formula	method	remark	result
Cu$_2$O (dopant: Na, doping density: 10^16.1/cm³, growth: 1100 °C at anion share 1)	our DFT code (r2SCAN)	-	acceptor energy level 0.145 eV; log10(compensating charge concentration [cm^-3]) 17.31
cubic GaN doped with magnesium to a concentration of 10^18.5 cm⁻³ and annealed at 900 °C after growth at 1200 °C, anion share 1 and a hydrogen pressure of 10^−1 bar	VASP (PBEsol)	hydrogen from H2 or its compound with the anion, whichever gives it the lower chemical potential	acceptor energy level 0.127 eV